DFT results

PET-OMat-S (machine-learned potential) gives InGaBAlP4 [No. 6] a highest zone-center phonon frequency of the computed cell of 616.4 cm^-1 and an energy relative to the composition-weighted average of InGa2AlP4 and InB2AlP4 in their Pm forms of 16.70 meV/atom.
SevenNet-0 (machine-learned potential) gives BeAgAuGeO4 [I-4] a highest zone-center phonon frequency of the computed cell of 764.1 cm^-1.
r2SCAN predicts that GaTaO4 (gallium tantalum oxide) [No. 12] has a highest zone-center phonon frequency of the computed cell of 938.5 cm^-1.
BEEF-vdW gives HgTe (mercury telluride) [No. 62] a highest zone-center phonon frequency of the computed cell of 138.3 cm^-1.
HSE06 predicts that KNaIn2I2Br2 [No. 10] has a highest zone-center phonon frequency of the computed cell of 139.8 cm^-1.
r2SCAN gives Ba3HfTiSnO9 [No. 156] a highest zone-center phonon frequency of the computed cell of 782.8 cm^-1 and an energy relative to the composition-weighted average of Ba3HfSn2O9 and Ba3HfTi2O9 in their P-3m1 forms of -1.105 meV/atom.
PBEsol predicts that ZnCdAlGa3O8 [No. 2] has a highest zone-center phonon frequency of the computed cell of 684.3 cm^-1 and an energy relative to the composition-weighted average of ZnCdGa4O8 and ZnCdAl4O8 in their C2/m forms of -7.711 meV/atom.
r2SCAN predicts that Rb5NaS2Te [No. 123] has a highest zone-center phonon frequency of the computed cell of 324.2 cm^-1.
SevenNet-l3i5 (machine-learned potential) predicts that SrMgCdAs2O8 [R3] has a highest zone-center phonon frequency of the computed cell of 862.0 cm^-1.
PBEsol gives TiO2 (titanium oxide) [No. 154] a highest zone-center phonon frequency of the computed cell of 974.9 cm^-1.
HSE06 predicts that CaMgFe4O6 [C2/m] has a highest zone-center phonon frequency of the computed cell of 531.6 cm^-1 and a highest spin moment of any atom of 3.605 μ_B.
r2SCAN gives SrCa3Te4 [Cmmm] a highest zone-center phonon frequency of the computed cell of 209.7 cm^-1.
r2SCAN gives BiInO3 [Pmc21] a highest zone-center phonon frequency of the computed cell of 641.0 cm^-1.
r2SCAN+D3(BJ) predicts that Au2S2IBr [No. 1] has a highest zone-center phonon frequency of the computed cell of 416.8 cm^-1 and an energy relative to the composition-weighted average of AuSBr and AuSI in their P-1 forms of -2.272 meV/atom.
SevenNet-0 (machine-learned potential) gives rhombohedral YOF [No. 166] a highest zone-center phonon frequency of the computed cell of 534.9 cm^-1.
HSE06 predicts that ordered Sc0.75Al0.25N [No. 38] has a highest zone-center phonon frequency of the computed cell of 735.9 cm^-1.